DFT results

crystal & symmetry & method & bulk modulus K [GPa] \\
\hline
LiAgCO3 & Pm & MACE-MPA-0 (machine-learned potential) & 34 \\